First-principles data

Within LAK with a full core hole on r²SCAN geometries, an O atom (neighbours Ga at 1.92 Å (which has 3 O), Zn at 1.93 Å (3 O), Zn at 1.94 Å (4 O), Zn at 2.08 Å (4 O); 2.83 Å from the defect) at an O vacancy (charge 0; the missing O was bonded to 2 Ga and 1 Zn; nearest metals Ga at 1.5 Å, Ga at 1.6 Å, Zn at 1.9 Å, Zn at 3.1 Å and Ga at 3.7 Å) in low-density non-crystalline InGaZnO4 (mass density 5.24 g/cm³) (spectral broadening 1 eV, measured ZnO peak used as the energy calibration standard) (remark: not checked against measurements; a learned potential made the glass) is found to have an O K-edge σ_abs at peak 1 of 4 of 1.06 Mb, an O K-edge XAS intensity at the top of peak 2 of 4 (as a cross section) of 0.83 Mb, a maximum cross-section of the 3rd of 4 peaks in the O K-edge absorption spectrum of 0.56 Mb and a σ_peak (O K-edge, peak 4 of 4) of 0.45 Mb.